Computed values

Calculations on interstitial B ($\mathrm{B_{i}}$) diffusion in IrO$_2$ (#136) (top of the 3D migration barrier, 2-fold O-coordinated B, host Ir off-lattice) with r²SCAN yield a shortest boron-oxygen distance of 1.39 angstrom, a B–vacancy distance (vacancy on the nearest ideal Ir site) of 0.86 angstrom and a jump length λ of the boron atom of 1.19 angstrom.